DFT results

With DFT-r2SCAN, we obtain for SrLaIr [P2<sub>1</sub>/m] a bulk resistivity times mean free path along the axis where the product is largest of 51.6 ×10⁻¹⁶ Ω m².